RPBE//r2SCAN+rVV10 predicts that the reaction GaCH3(g) → GaCH3* (adsorption of a growth species) on clean AlSb(110) surface (A = 1.61 nm² per surface cell) (remark: not checked against measurements) has an adsorption energy E$_{ads}$ (negative if bound) of -1.15 eV.
r2SCAN predicts that an O atom (bonded to 2 In and 1 Ga; 2.68 Å from the defect) at an O vacancy with one H 4.2 Å away (charge -1; as H on metal; the missing O was bonded to 1 In and 2 Ga; the metals nearest to the vacant site are Zn at 1.7 Å, In at 1.8 Å, In at 2.3 Å, In at 2.4 Å and Ga at 3.5 Å) in amorphous In-Ga-Zn-O (In:Ga:Zn = 4:1:1) (remark: such values missed their lab check; a learned potential made the glass; metals trap two of the electrons, and in HSE06 such forms are almost never as stable as charge +1) has a ¹⁷O quadrupole coupling C_Q (eQV_zz/h) of 5.36 MHz and a quadrupole asymmetry parameter η of 0.65.
PW6B95-D3(BJ)//ωB97X-D3(BJ) predicts that the gas-phase protolysis Pt(CH3)3Cp + HBr → Pt(CH3)2CpBr + CH4 (remark: the same calculation in ωB97M-V missed its lab check on activation energies) has a ΔH$_{TS}$ (298 K, singlet, step 2 of 2, vs. separated reactants) of 90.2 kJ/mol.
RPBE//rev-vdW-DF2 predicts that the reaction Rh(C2H4)2(acac)* → Rh(CH3C(O)CHC(CH2)O)(C2H4)2* + H* on Rh(111) precovered with 7.6 CO per nm² (1.57 nm² cell, acac: acetylacetonate) (remark: the reactant is unbound in this method, so this means little) has an activation energy from the adsorbed reactant of 0.69 eV.
r2SCAN+rVV10 predicts that the etch step (*Si)SiI3 + HF(g) → *SiH + SiI3F(g) (HF breaking the last Si-Si back bond) on Si(111) with a single hydrogen atom chemisorbed on each first-layer silicon atom (simulation cell of 1.15 nm²) has a length of the newly formed Si–H bond in the product of 1.50 Å.
r2SCAN+rVV10 gives the band of the bend of OH bonded to Ru and Si (one mode per cell) at the reacting site after the step O-Ru(C5H5)(CO)2* + H2O → O-Ru(OH)(CO)2* + CpH (earlier: RuCpEt(CO)2 binds at O-H and loses Et as C2H6) on α-cristobalite SiO$_2$(101) surface with 4.9 single silanol groups per nm² (in-plane cell area of 1.6 nm²) (remark: such values missed their lab check in r2SCAN+rVV10; the product may have lower forms) a harmonic frequency of 1076 cm-1.
harmonic transition-state theory on RPBE//rev-vdW-DF2 predicts that the reaction CH3* → CH2* + H* on Si-terminated PtSi(011) (axes b < a < c) precovered with 3.8 CH3 per nm² (in-plane cell area 1.58 nm²) has a 200 °C forward rate constant, log10(k/s⁻¹) of -8.1, a 300 °C forward rate constant, log10(k/s⁻¹) of -4.5, a 400 °C forward rate constant, log10(k/s⁻¹) of -2.0 and a log10 of the site-normalized backward rate constant in s⁻¹ at unit coverages, 300 °C of 3.2.
transition-state theory on PBEsol with r2SCAN+rVV10's prefactor predicts that a Si adatom on Ir(100) (remark: the same calculation in r2SCAN+rVV10 missed its lab check on barriers) has a hopping rate per path in the easiest direction at 25 °C of 5e-10 s⁻¹, a hopping rate per path in the easiest direction at 100 °C of 1.5e-05 s⁻¹, a hopping rate per path in the easiest direction at 250 °C of 1.8 s⁻¹ and a hopping rate per path in the easiest direction at 400 °C of 1200 s⁻¹.